Simulation summary

Formula	Space group	Case	Functional	Surface energy [J/m²]
(100)-oriented Au₂S surface	Pn3̄m, No. 224	-	r2SCAN	0.60
Ag3SnGe3SiP6	Fmm2	(010) surface	r2SCAN+rVV10	1.11